Within GGA-PBEsol, the band of the O-H stretch of hydrogen-bonded OH bonded to Si (the 2nd highest in wavenumber of 3 such; one mode per cell) at the reacting site after the step O-H* + SiMe3(NMe2) → O-SiMe2(NMe2)* + CH4 on a-SiO2 surface at a coverage of 4.1 OH/nm² (A_cell = 1.5 nm²) (remark: such values missed their lab check in r2SCAN+rVV10; one small patch, and a learned potential made the glass; the product may have lower forms) is found to have a harmonic wavenumber of 2952 cm⁻¹.
Within r²SCAN with HSE06 band edges, an Y_{Si} center in alpha-silicon nitride (at the 6c position, 4 × N at ⟨d⟩ = 1.74 Å) (remark: a charge may not be stable; an unsure finite-size correction; the carriers may be the host's own; less sure for a partly filled d or f shell; the host's gap may be too narrow; this method missed its lab check) is found to have a (2+/3+) defect level above the top of the valence band of 0.04 eV and a (2+/3+) defect level below the bottom of the conduction band of 6.10 eV.
Within RPBE//rev-vdW-DF2, the elementary step SiBr3I* + * → SiBr3* + I* on C54-TiSi2(111) with Si termination (remark: the reactant is unbound in this method, so this means little) is found to have a transition-state energy relative to the adsorbed reactant of 0.27 eV.
Within ωB97X-D3(BJ), gaseous SnMe2(SiH3)⁺ (singlet, cation of: dimethyl(silyl)tin) is found to have a ZPVE of 2.641 eV.
Within HSE06 on r²SCAN geometries, a Ga atom (bonded to 5 O; 3.71 Å from the defect) at an O vacancy (charge +2; the missing O was bonded to 1 Ga and 3 Zn; nearest metals Ga at 2.3 Å, Zn at 2.6 Å, Zn at 3.1 Å, Zn at 3.5 Å and Ga at 3.6 Å) in reduced-density amorphous InGaZnO4 (ρ = 5.53 g cm⁻³) (remark: such values missed their lab check; a learned potential made the glass) is found to have a ⁷¹Ga quadrupole coupling constant (C_Q) of -11.6 MHz.
Within RPBE on r²SCAN geometries, Cu substituting for Ni in amorphous Ni50Zr50 (sample mean, one value per site) (remark: not checked against measurements; a learned potential made the glass; only 1 site gave a value; sites were chosen for an easy hop of the host's atom) is found to have a defect-pair binding energy with a neighbouring V_Ni (positive: attractive, negative: repulsive) of -0.02 eV and a barrier to jump into a neighbouring Ni vacancy of 0.53 eV.
the gas-phase electron-impact dissociative ionization SiF2ClI + e⁻ → I⁺ + SiF2Cl + 2e⁻ was studied in r²SCAN-D4//ωB97X-D3(BJ) (remark: not checked against measurements), where its minimum energy thermochemically required for the reaction at 0 K equals 13.58 eV.
A Zn atom (neighbours O at 1.98, 2.03, 2.03 and 2.09 Å; H at 1.85 Å; nearest metal Zn at 2.98 Å; 1.85 Å from the defect) at interstitial H (charge 0; as H on metal; nearest metals Zn at 1.9 Å, Zn at 2.8 Å, Zn at 3.0 Å, In at 3.0 Å and In at 3.1 Å) in amorphous In-Zn-O with In:Zn = 5:1 was studied in HSE06 on r²SCAN geometries (remark: a learned potential made the glass; this form is never the stable one in HSE06), where its integrated s spin density within the atom's PAW sphere equals -0.008 electrons, its on-site p spin magnetisation within the PAW radius equals 0.006 electrons and its d-projected spin population within the atomic PAW sphere equals 0.036 electrons.